Simulation summary

compound	symmetry	system	functional	remark	result
InGa3Al2P6	C2	(100) surface, 11.7 Å film	r2SCAN+D3(BJ)-ATM	-	EA 4.25 eV
In₂AlGaSe₄	Pm, No. 6	-	AM05	-	volume 24.7 Å³ per atom
CsBr	P6₃/mmc, No. 194	(101̄0)-oriented surface, 12.9-Å-thick slab	PBEsol+SOC	-	EA 0.96 eV
WPt₂Ni	I4/mmm, No. 139	-	DFT (PBEsol)	-	lowest q = 0 optical phonon frequency ν_opt (minus sign if imaginary) 119.4 cm^-1
Co₃NiCu₃	Imm2, No. 44	(010)-oriented surface, 5.2-Å-thick slab	DFT (PBEsol)	-	E_surf 2.42 J m⁻²
Ir₂Co₅	R3̄m, No. 166	(112̄0)-oriented surface, 3.9-Å-thick slab	DFT (PBEsol)	-	average nearest-neighbor distance ⟨d_NN⟩ 2.343 Å; film thickness measured between the outermost atomic centers 2.471 Å; shortest interatomic distance 2.218 Å
Fr₃FeF₆	Fm3̄m, No. 225	Mn substituting for Fe, 1-in-4 replacement	DFT (PBEsol)	doubtful: the moment doesn't fit the electron count, so bands are partly filled on this k-mesh	computed largest spacing between adjacent energy levels near the Fermi level 1.336 eV; computed energy separation between the highest filled and lowest empty states 0.000 eV
Ti₄W	P2₁/m, No. 11	(010)-oriented surface, 9.1-Å-thick slab	HISS	doubtful: it includes the strain energy of another functional's geometry	E_surf 2.39 J m⁻²
Sr₃Zn₂Sn₂	C2/m, No. 12	Y substituting for Sr (12-fold site), 1-in-15 replacement	HSE06 hybrid DFT	-	DOS near E_F (about ±0.4 eV) 0.341 states/eV per atom
CoB₂SnO₆	R3̄, No. 148	Bi substituting for Sn, 1-in-4 replacement	r2SCAN meta-GGA	-	net magnetic moment of the simulation cell (spin only) 13 μB; highest spin moment of any atom 2.776 μB
SrNiAl2	R3m	(11-20) surface, 6.3 Å film	r2SCAN meta-GGA	-	average nearest-neighbor distance ⟨d_NN⟩ 2.562 Å; film thickness measured between the outermost atomic centers 5.100 Å; shortest interatomic distance 2.366 Å
BaAg₂GeS₄	I222, No. 23	(010)-oriented surface, 10.3-Å-thick slab	HISS	-	ionisation energy 6.24 eV
FrTl₂Cl₃	I4/mmm, No. 139	-	DFT (PBEsol)	-	hole eff. mass (directional harmonic avg.) 0.710 m_e
MgZr₄Zn	P4/mmm, No. 123	-	SevenNet-l3i5 (machine-learned potential)	-	volume 21.8 Å³ per atom
Ba2PtCuZn6	R-3m	(11-20) surface, 9.9 Å film	HSE06 hybrid DFT	-	computed band-gap energy 0.00 eV
HfTiSi4	Pmma	(110) surface, 7.6 Å film	DFT-LDA	-	workfunction 4.25 eV
Cu₂InAlS₂Se₂	C2, No. 5	(100)-oriented surface, 11.0-Å-thick slab	DFT (PBEsol)	-	computed direct gap E_g,dir 1.001 eV
LaNiAgSi₂	P4/nmm, No. 129	(100)-oriented surface, 4.2-Å-thick slab	HSE06 hybrid DFT	doubtful	DOS near E_F (about ±0.2 eV) 0.341 states/eV per atom
MgZnMo₂O₈	P2, No. 3	-	B3PW91	doubtful: it includes the strain energy of another functional's geometry	ΔE_mix vs. P2/c ZnMoO₄ and P2/c MgMoO₄ -0.342 meV atom⁻¹
VIr₃	Pm3̄m, No. 221	W substituting for vanadium, 1-in-8 replacement	HSE03	-	DOS near E_F (about ±0.4 eV) 0.404 states/eV per atom
Pd4Ag	R-3m	(10-11) surface, 9.5 Å film	PET-OMat-S (machine-learned potential)	-	E_surf 1.39 J m⁻²
ZrS₂	P6₃mc, No. 186	Sb substituting for Zr, 1-in-8 replacement	r2SCAN+rVV10	doubtful: the moment doesn't fit the electron count, so bands are partly filled on this k-mesh	net magnetic moment of the simulation cell (spin only) 0.556 μB; highest spin moment of any atom 0.088 μB
MgCd₃Te₄	I4̄2m, No. 121	Ga substituting for Cd (site 1 of 2), 1-in-12 replacement	PBE0	doubtful	computed largest spacing between adjacent energy levels near the Fermi level 1.015 eV; net magnetic moment of the simulation cell (spin only) 1 μB
CoAl₃	P4₂/mnm, No. 136	neutral Al on the Co site, 32-atom supercell, Al-rich conditions	rMS-RPBEl	doubtful: it includes the strain energy of another functional's geometry	formation energy 1.99 eV
SbSeCl	P6₃mc, No. 186	-	DSH	-	computed largest spacing between adjacent energy levels near the Fermi level 1.675 eV; computed energy separation between the highest filled and lowest empty states 1.675 eV
Sr₃Ti₂RhO₉	P3̄m1, No. 164	-	DFT (PBEsol)	-	DOS near E_F (about ±0.4 eV) 0.269 states/eV per atom; spin polarization near the Fermi level -32.10 %; highest spin moment of any atom 0.503 μB
Ti₂CrPt₉	P4/mmm, No. 123	Mo substituting for Cr, 1-in-4 replacement	r2SCAN meta-GGA	doubtful	net magnetic moment of the simulation cell (spin only) 11.76 μB
Hf₂NbS₃Te₃	P3m1, No. 156	neutral Te vacancy (site 3 of 3), 36-atom host supercell	r2SCAN+D3(BJ)	-	avg. 1NN radial relaxation around the defect (+ outward, − inward) -0.069 Å; maximum host-atom displacement 0.094 Å
chalcopyrite MgSiAs₂	-	-	HSE06 hybrid DFT	-	volume 23.3 Å³ per atom
KH3Cu2S2O10	C2/m	Au substituting for Cu, 1 in 4	HSE06 hybrid DFT	doubtful	computed largest spacing between adjacent energy levels near the Fermi level 2.166 eV; computed energy separation between the highest filled and lowest empty states 2.024 eV; highest spin moment of any atom 0.788 μB
VTe₄	P4/mcc, No. 124	(100)-oriented surface, 12.7-Å-thick slab	r2SCAN meta-GGA	-	workfunction 4.74 eV
V₅Au	Cmmm, No. 65	neutral vanadium on the Au site, 24-atom supercell, Au-rich conditions	PET-MAD-S 1.6 (machine-learned potential)	-	formation energy -0.11 eV